Crystal; Symmetry; Case; Functional; Remark; Magnetic moment per atom [μB per atom]
Mg4Co; C2/c; (001) surface, 11.7 Å film; r2SCAN meta-GGA; -; 0.22
VO2(100) surface; I4/m, tetragonal; 5.0 Å film; HSE03; -; 0.33
TiNi3Al4(100) surface; I4/mmm, tetragonal; 5.8 Å film; r2SCAN meta-GGA; -; 0.26
CoCuPt2NiAl5; Amm2; -; HSE06 hybrid DFT; -; 0.15
Pt2Co4NiAl7; Pm, monoclinic; -; DFT (PBEsol); -; 0.16
Co6Ga5Ge(010) surface; Cmmm, orthorhombic; 6.0 Å film; r2SCAN meta-GGA; doubtful; 0.33
MnScBiFeO6; R3, rhombohedral; -; LAK; -; 0.73
HfZrMoO6; Cm, monoclinic; -; HSE06 hybrid DFT; -; 0.22
FeIr4Zn(101) surface; P4/mmm, tetragonal; 10.5 Å film; HSE06 hybrid DFT; not the ground state; 0.55
PdNi5(10-10) surface; P-62m, hexagonal; 11.3 Å film; HSE12s; -; 0.84
PbCuF4; C2/m, monoclinic; -; HSE06 hybrid DFT; -; 0.17
PuOs2Si2(100) surface; I4/mmm, tetragonal; 8.2 Å film; r2SCAN meta-GGA; -; 0.96
Co2NiAg(100) surface; I4/mmm, tetragonal; 5.4 Å film; r2SCAN meta-GGA; -; 1.17
CrMnIrSi; F-43m, cubic; -; r2SCAN meta-GGA; doubtful; 0.50
NaMn3O6(010) surface; C2/m, monoclinic; 8.4 Å film; SOGGA; -; 1.00
GdFeO3-type BiMnO3(100) surface; -; 11.2 Å film; DFT-LDA; -; 0.80
CrB2(11-20) surface; R-3m, rhombohedral; 5.8 Å film; r²SCAN+SOC; -; 0.22
PdCuBr6; C2/m, monoclinic; -; rVV10; -; 0.06
Co3Al4(10-11) surface; R-3m, rhombohedral; 3.4 Å film; DFT (PBEsol); -; 0.30
CoPt3Ni4; C2; -; DFT (PBEsol); doubtful: it relaxed to a cell whose proportions differ from the given one's by over 8%; 0.70
PtCo4Ni3; Pmm2, orthorhombic; -; r²SCAN+rVV10; -; 1.26
In2VO5(001) surface; Cmcm, orthorhombic; 5.1 Å film; DFT (PBEsol); -; 0.07
Y2RuCo(110) surface; Fm-3m, cubic; 7.1 Å film; HSE12s; -; 0.46
FeCo3N; R-3m, rhombohedral; -; r2SCAN meta-GGA; -; 1.60